First-principles data

| crystal | symmetry | system | method | remark | result |
|---|---|---|---|---|---|
| NiCo3O8 | R-3m | - | r²SCAN+U+rVV10 | - | calculated direct gap Eg^dir 1.52 eV |
| Ag2MgSiS4 | I-42m | - | DFT-r2SCAN | - | bulk elastic modulus 64 GPa |
| ScOBr | Pmmn | - | the study of doping limits (r²SCAN+rVV10, against HSE06's band edges) | - | p-type doping limit above the VBM 0.19 eV |
| TlNbOI4 | C2 | - | DFT-HSE06 | - | calculated E_gap 0.94 eV |
| 2H-CuAlO2 | P63/mmc | - | DFT-PBEsol | - | G 83 GPa; tensile modulus 217 GPa |
| AlGeSe3 | P-31m | - | DFT-HSE06 | - | calculated direct gap Eg^dir 2.54 eV |
| ilmenite-type ZnGeO3 | - | - | r²SCAN+U, scaled to measurement | - | Eem(Mn²⁺) from r²SCAN+U 1.89 eV |
| Cd2Ti3O8 | C2/m | - | DFT-r2SCAN | - | G 37 GPa; tensile modulus 103 GPa |
| calcite-type GaBO3 | - | - | DFT-r2SCAN | - | calculated direct gap Eg^dir 5.03 eV |
| ordered In0.875Al0.125As | F-43m | Mg_{In} center | the study of a defect (r²SCAN+rVV10, against HSE06's band edges) | - | defect formation enthalpy at mid-gap EF under the growth conditions most favourable to the defect 0.52 eV |
| La3Cu4 | Immm | - | r²SCAN, from the Fermi surface | - | ⟨ωp⟩ 3.22 eV |
| Ho3AlC3 | Pmma | (102)-oriented surface | r²SCAN+rVV10 | - | surface formation energy 1.83 J m⁻² |
| Mg3WN4 | Pmn21 | - | DFT-r2SCAN | - | electron polaron level below the CBM 1.06 eV; energy gain on self-trapping of an excess electron 0.37 eV; self-trapping energy of a metal- or metalloid-centered electron polaron 0.37 eV |
| Ta2W | I4/mmm | (105)-oriented surface | DFT-r2SCAN | - | workfunction 4.35 eV |
| Nb5V2 | I4/mmm | (102)-oriented surface | DFT-r2SCAN | - | workfunction 3.70 eV |
| NpAl2Ge | P4/mmm | - | DFT-r2SCAN | - | V/N 19.2 Å³ per atom |
| CoAg24Sn7 | Imm2 | - | DFT-r2SCAN | the magnetic order is undecided | magnetic moment per atom 0.07 μ_B/atom |
| Mg2SbN | P63/mmc | - | DFT-r2SCAN | - | magnetic moment per atom 0.00 μ_B/atom |
| Bi2SiTe4 | R-3m | - | the study of doping limits (r²SCAN+rVV10, against HSE06's band edges) | - | n-type Fermi-level pinning position below the conduction band edge 0.949 eV; p-type doping limit above the VBM 1.02 eV |
| Lu8Y7VO24 | P-3m1 | (310)-oriented surface | DFT-r2SCAN | may be polar | surface formation energy 1.25 J m⁻² |
| Ca4As2S | I-42d | (100)-oriented surface | r²SCAN+rVV10 | may be polar | surface formation energy 1.14 J m⁻² |
| double perovskite Ba2NiWO6 | - | - | r²SCAN+rVV10 | - | E_form -2.69 eV atom⁻¹ |
| SbTe | P-3m1 | - | r²SCAN+rVV10 | - | V/N 32.4 Å³ per atom |
| AgNb2S4 | P3m1 | - | r²SCAN+rVV10 | - | E_form -1.06 eV atom⁻¹ |